First-principles data

| formula | symmetry | theory | remark | spin polarization near the Fermi level [%] |
|---|---|---|---|---|
| Sc4TiIn5 | P4/mmm, tetragonal | r²SCAN | doubtful | 27.19 |